formula & symmetry & theory & surface formation energy [J m⁻²] \\
\hline
(001) Zr$_2$Se$_2$S surface & No. 12 & r²SCAN & 0.52 \\